DFT results

transition-state theory on rev-vdW-DF2//r²SCAN+rVV10 (no better than guessing on published processes) gives the initial uptake of tetrakis(dimethylamido)hafnium after the inhibitor butylphosphonic acid (100 Pa; a layer with a one-molecule gap in each cell wherever it stays) on bare TiN(100) versus amorphous HfO2 with 6.7 OH per nm² (precursor at 10 Pa) (remark: this method missed its lab check on sticking probabilities; first steps on ideal surfaces, not a film's selectivity; one patch of a glass that a learned potential made; the limits are for a further step that takes 1 s or no time; this approach missed its lab check on selectivity; uptake on HfO2 may be too high; uptake on TiN(100) is rough) a log₁₀ of uptake rate on TiN(100) over HfO₂ (lower limit, 150 °C) of -29.2, a log₁₀ of uptake rate on TiN(100) over HfO₂ (lower limit, 250 °C) of -25.7, a log₁₀ of uptake rate on TiN(100) over HfO₂ (lower limit, 350 °C) of -22.2, an upper-bound log10 uptake-rate ratio TiN(100)/HfO₂ at 150 °C of -26.3, an upper-bound log10 uptake-rate ratio TiN(100)/HfO₂ at 250 °C of -21.5 and an upper-bound log10 uptake-rate ratio TiN(100)/HfO₂ at 350 °C of -18.1.